Calculated properties

formula, theory, remark, dissociation energy at 0 K [eV]
gas-phase dissociation AlCl2(OtBu)⁻ → AlCl(OtBu) + Cl⁻, ωB97M-V//ωB97X-D3(BJ), not checked against measurements, 2.33